Au₂Ag₃Pd₃In₂ [No. 6], 58% unlike-species pairs, Pm ordering
functional: PET-OMAD-S (machine-learned potential)
energy relative to the Pm ordering with 67% unlike pairs: 5.645 meV atom⁻¹

Mg₃ZnO₄ [No. 123]
functional: PET-OMAD-S (machine-learned potential)
Voigt–Reuss–Hill shear modulus: 113.1 GPa
isotropic Young's modulus in the Voigt–Reuss–Hill (VRH) scheme: 278.2 GPa
structural energy difference relative to the Pm3̄m form: 3.34 meV atom⁻¹

Bi₂GaInS₆ [No. 187], under uniaxial strain of +1.5% in the [0001] direction
functional: GGA-PBEsol
strain energy: 0.834 meV atom⁻¹
axial stress under uniaxial loading (tensile positive): 0.768 GPa

KLiTa₂O₆ [No. 155], pressurized to 2 GPa
functional: GGA-PBEsol
volume change: -1.477 %

PbSiCSn [P3m1]
functional: rVV10
formation enthalpy: 0.41 eV per atom

WMoS2Se2, sheet
functional: HSE06
remark: doubtful
ionization potential: 5.71 eV

In₄AlGaSe₃S₃ [No. 8], pressurized to 1.5 GPa
functional: r²SCAN
harmonic mean of the directional hole effective masses: 0.354 m₀

elemental iron (Fe) [No. 139], under uniaxial strain of -1.6% in the [100] direction
functional: LDA
mean density of states in a window of roughly ±0.4 eV centred on E_F: 1.253 states/eV per atom
max. atomic spin moment m_s: 1.419 μB
strain energy: 4.120 meV atom⁻¹
axial stress under uniaxial loading (tensile positive): -9.853 GPa
experiment: unstrained Fe (γ (fcc), Fm-3m): ordered moment 0.7 μB (for Fe, approximate, metastable γ-Fe at low temperature)

La4CoZn [F-43m]
functional: GGA-PBE
cell volume per atom: 28.0 Å^3/atom

Mo₂Co₂Ni [No. 139], +1.5% (110) biaxial strain
functional: GGA-PBEsol
computed bandgap: 0.00 eV

Pd₃Al [No. 221]
functional: GGA-PBEsol
softest optical mode frequency at q = 0 (negative if unstable): 128.8 cm^-1

HfZn₂ [No. 227], in the unit cell of HfW₂
functional: GGA-PBEsol
mean nearest-neighbour distance: 2.820 angstrom
mean distance d_avg of the 6 nearest atoms from the Zn site: 2.667 angstrom

tin(II) selenide (SnSe), atomically thin sheet, -0.75% in-plane biaxial strain
functional: GGA-PBE
strain energy: 1.240 meV atom⁻¹
mean in-plane 2D stress (positive = tensile): -0.569 N/m

Fe₅Pt₃Ni₂ [No. 123]
functional: SevenNet-0 (machine-learned potential)
remark: without LO-TO splitting
ω_max(Γ): 293 cm^-1

CoPd₅Ge₂Si [No. 6]
functional: GGA-PBE
D_calc: 9.512 g/cm^3
mean nearest-neighbour distance: 2.461 angstrom
length of lattice vector a: 6.652 angstrom
lattice parameter b: 3.460 angstrom
lattice parameter c: 6.673 angstrom
lattice angle β of the conventional cell: 119.7 degrees

PtBiTe [No. 198], +1% (001) biaxial strain
functional: SevenNet-0 (machine-learned potential)
strain energy: 1.354 meV atom⁻¹
average in-plane stress (σ_xx + σ_yy)/2 (tensile > 0): 0.842 GPa

Ag₇Cu₅Sn₃Sb [No. 25]
functional: GGA-PBE
formation enthalpy: 0.05 eV per atom

wurtzite boron nitride, +1.5% (0001) biaxial strain
functional: r²SCAN
strain energy: 8.497 meV atom⁻¹
average in-plane stress (σ_xx + σ_yy)/2 (tensile > 0): 15.39 GPa

KNaMgF₄ [No. 107], -3.6% biaxial strain parallel to (001), zero out-of-plane strain
functional: mBJ
remark: doubtful
harmonic mean of the directional hole effective masses: 6.293 m₀

zinc-blende beryllium sulphide, under uniaxial strain of -1% in the [001] direction
functional: GW (G0W0@LDA)
computed direct gap E_g,dir: 7.166 eV

TaNbIn₂Se₄ [No. 187]
functional: WC
mean density of states in a window of roughly ±0.4 eV centred on E_F: 0.386 states/eV per atom

Bi₂AlSbTe₆, atomically thin sheet
functional: HSE03
remark: doubtful
ionization potential: 5.04 eV

indium monobismuthide (InBi) [No. 166]
functional: r²SCAN
total density of states (TDOS) at E_F: 0.555 states/eV per atom
mean carrier speed at the Fermi energy: 12.19 10⁵ m/s
structural energy difference relative to the F4̄3m form: 215.6 meV atom⁻¹

ScTaMo4 [F-43m]
functional: GGA-PBE
formation enthalpy: -0.03 eV per atom